First-principles data

the gas-phase dissociation GeMe(OMe)2⁺ → Ge(OMe)2 + CH3⁺ by ωB97M-V//ωB97X-D3(BJ) (remark: not checked against measurements) → fragmentation energy at 0 K 4.08 eV
the gas-phase dissociation Ta(NtBu)Br⁻ → TaBr⁻ + NtBu by ωB97M-V//ωB97X-D3(BJ) (remark: not checked against measurements) → fragmentation energy at 0 K 6.37 eV
the gas-phase dissociation Co(CO)2(NO)(CNMe)⁻ → Co(CO)2(CNMe)⁻ + NO, CNMe: methyl isocyanide by ωB97M-V//ωB97X-D3(BJ) (remark: not checked against measurements; the double hybrid and the other functionals disagree; spin-contaminated) → fragmentation energy at 0 K 1.23 eV
the gas-phase dissociation Ru(NH2)2⁺ → Ru(NH2) + NH2⁺ by ωB97M-V//ωB97X-D3(BJ) (remark: not checked against measurements) → fragmentation energy at 0 K 6.88 eV
dissociation of gas-phase MoOBr⁺ into MoBr⁺ and O by ωB97M-V//ωB97X-D3(BJ) (remark: not checked against measurements; unsure, as CCSD(T) disagrees) → fragmentation energy at 0 K 5.78 eV
dissociation of gas-phase TiF₂⁺ into TiF⁺ and F by ωB97M-V//ωB97X-D3(BJ) (remark: not checked against measurements) → fragmentation energy at 0 K 5.37 eV
gas-phase dissociation HiPr-fmd⁺ → (CH3)2CHNHCHNC(CH3)2⁺ + H, parent molecule: N,N'-diisopropylformamidine by ωB97M-V//ωB97X-D3(BJ) (remark: not checked against measurements) → fragmentation energy at 0 K 0.93 eV
the gas-phase dissociation TaCl2I⁺ → TaClI + Cl⁺ by ωB97M-V//ωB97X-D3(BJ) (remark: not checked against measurements; a ground state's spin is unsure) → fragmentation energy at 0 K 10.43 eV
gas-phase dissociation AlMe2(dmp)⁺ → AlMe2 + dmp⁺ (rearranged), dmp: 3-dimethylaminopropyl by ωB97M-V//ωB97X-D3(BJ) (remark: not checked against measurements) → fragmentation energy at 0 K 1.97 eV
gas-phase dissociation Rh(acac)⁺ → Rh⁺ + acac, acac: acetylacetonato by ωB97M-V//ωB97X-D3(BJ) (remark: not checked against measurements; an atom's spin-orbit lowering may be too small) → fragmentation energy at 0 K 3.58 eV
NH₂⁺ formation by elimination of neutral SnF₃ from gas-phase SnF₃(NH₂)⁺ by ωB97M-V//ωB97X-D3(BJ) (remark: not checked against measurements) → fragmentation energy at 0 K 3.72 eV
the gas-phase dissociation Ti(OMe)4(OH2)⁺ → Ti(OMe)4⁺ + H2O by ωB97M-V//ωB97X-D3(BJ) (remark: not checked against measurements) → fragmentation energy at 0 K 0.83 eV
the gas-phase dissociation SiH(OEt)2⁺ → SiH(OEt) + OEt⁺ (rearranged) by ωB97M-V//ωB97X-D3(BJ) (remark: not checked against measurements) → fragmentation energy at 0 K 3.34 eV
loss of F⁺ from gas-phase TaF₄(OH)⁺ leaving neutral TaF₃(OH) by ωB97M-V//ωB97X-D3(BJ) (remark: not checked against measurements) → fragmentation energy at 0 K 11.90 eV
the gas-phase dissociation W(CO)4(N2)⁻ → W(CO)3(N2)⁻ + CO by ωB97M-V//ωB97X-D3(BJ) (remark: not checked against measurements) → fragmentation energy at 0 K 1.97 eV
the gas-phase dissociation Ru(OH)4⁺ → Ru(OH)3 + OH⁺ by ωB97M-V//ωB97X-D3(BJ) (remark: not checked against measurements) → fragmentation energy at 0 K 6.94 eV
gas-phase dissociation Mg(NEt2)(OH)⁻ → Mg(OH) + NEt2⁻ by ωB97M-V//ωB97X-D3(BJ) (remark: not checked against measurements) → fragmentation energy at 0 K 2.51 eV
gas-phase fragmentation of the RhO₃⁻ anion to RhO₂⁻ and atomic oxygen by ωB97M-V//ωB97X-D3(BJ) (remark: not checked against measurements; the double hybrid and the other functionals disagree) → fragmentation energy at 0 K 3.91 eV
gas-phase dissociation GaCl3(thf)⁺ → GaCl2(thf) + Cl⁺, thf: tetrahydrofuran by ωB97M-V//ωB97X-D3(BJ) (remark: not checked against measurements) → fragmentation energy at 0 K 7.47 eV
gas-phase dissociation V(NMe2)3⁻ → V(NMe2)2 + NMe2⁻ by ωB97M-V//ωB97X-D3(BJ) (remark: not checked against measurements) → fragmentation energy at 0 K 3.22 eV
gas-phase dissociation V(NMe2)2⁺ → V(NMe2)⁺ + NMe2 by ωB97M-V//ωB97X-D3(BJ) (remark: not checked against measurements) → fragmentation energy at 0 K 3.15 eV
dissociation of gas-phase SeF₄⁺ into SeF₃⁺ and F by ωB97M-V//ωB97X-D3(BJ) (remark: not checked against measurements) → fragmentation energy at 0 K 0.24 eV
dissociation of gas-phase CF₂ClI⁺ into CF₂Cl⁺ and I by ωB97M-V//ωB97X-D3(BJ) (remark: not checked against measurements) → fragmentation energy at 0 K 0.40 eV
the gas-phase dissociation GaMe2(NMe2)⁻ → GaMe(NMe2) + CH3⁻ by ωB97M-V//ωB97X-D3(BJ) (remark: not checked against measurements; the ion is at best metastable) → fragmentation energy at 0 K 3.01 eV
the gas-phase dissociation Si(NH2)3⁺ → Si(NH2)2 + NH2⁺ by ωB97M-V//ωB97X-D3(BJ) (remark: not checked against measurements) → fragmentation energy at 0 K 8.15 eV
the gas-phase dissociation InH2Cl⁺ → InH2⁺ + Cl by ωB97M-V//ωB97X-D3(BJ) (remark: not checked against measurements) → fragmentation energy at 0 K 0.65 eV
the gas-phase dissociation RuH(PF3)⁻ → Ru(PF3) + H⁻ by ωB97M-V//ωB97X-D3(BJ) (remark: not checked against measurements) → fragmentation energy at 0 K 3.37 eV
the gas-phase dissociation Zn(SMe)2⁺ → Zn(SMe) + SMe⁺ by ωB97M-V//ωB97X-D3(BJ) (remark: not checked against measurements) → fragmentation energy at 0 K 3.77 eV
the gas-phase dissociation triaz⁻ → (CH3)2CHNNNC(CH3)2⁻ + H, parent molecule: the neutral radical of the 1,3-diisopropyltriazenido ligand by ωB97M-V//ωB97X-D3(BJ) (remark: not checked against measurements) → fragmentation energy at 0 K 3.23 eV
the gas-phase dissociation TeO2(OH)2⁻ → TeO(OH)2 + O⁻ by ωB97M-V//ωB97X-D3(BJ) (remark: not checked against measurements) → fragmentation energy at 0 K 2.94 eV
gas-phase dissociation SnMe3(NSi2H6)⁺ → SnMe3 + NSi2H6⁺ (rearranged) by ωB97M-V//ωB97X-D3(BJ) (remark: not checked against measurements) → fragmentation energy at 0 K 1.19 eV
gas-phase dissociation CuCp(CO)⁻ → CuCp⁻ + CO by ωB97M-V//ωB97X-D3(BJ) (remark: not checked against measurements; a structure keeps a stray imaginary mode; the ion is at best metastable) → fragmentation energy at 0 K 0.90 eV